With HSE06@PBE, we obtain for a two-dimensional crystal of orthorhombic ordered W0.5Mo0.5O3 (Pmc21, no. 26) (layer number N = 1) (remark: doubtful) an electron affinity of 7.06 eV.
Calculations on a sheet of InGaS2 (R3m) (4 layers) with DFT-LDA (remark: doubtful) yield an electron affinity of 5.63 eV.
Calculations on a two-dimensional crystal of BiSbTe3 with DFT (PBE) yield an electron affinity of 4.42 eV.
Calculations on a two-dimensional crystal of monoclinic ordered HfS0.5SeTe0.5 (Pm, no. 6) (layer number N = 1) with r2SCAN+rVV10 yield an electron affinity of 4.84 eV.
Calculations on the trigonal ordered In0.5Al0.5N(11-20) surface (P3m1, no. 156) (thickness t = 8.3 Å) with PBE+D3 yield an electron affinity of 4.24 eV.
With DFT (PBEsol), we obtain for the monoclinic ordered Sc0.4In0.2Al0.4N(100) surface (C2/m, no. 12) (thickness t = 8.8 Å) an electron affinity of 3.73 eV.
Calculations on a two-dimensional crystal of trigonal MoSTe (P-3m1, no. 164) (layer number N = 1) with HSE06@PBE (remark: doubtful) yield an electron affinity of 2.96 eV.
With BLYP, we obtain for the monoclinic hafnia(001) surface (thickness t = 10.3 Å) an electron affinity of 3.08 eV. Experiment gives HfO2 (phase not stated) an electron affinity of 2.7 eV.
Calculations on the tetragonal ordered SrHf0.5Ti0.5O3(100) surface (I4/m, no. 87) (thickness t = 11.2 Å) with DFT (PBE) yield an electron affinity of 3.06 eV.
Calculations on the (100) surface of Ga3PBi2 (Imm2) (8.5 Å film) with DFT-LDA yield an electron affinity of 4.06 eV.
Calculations on the (0001) surface of Lu2S3 (R-3c) (6.0 Å film) with AM05 yield an electron affinity of 2.45 eV.
With HSE06@PBE, we obtain for the (111) surface of C (Fd-3m) (14.4 Å film, hydrogen-capped) an electron affinity of 0.71 eV.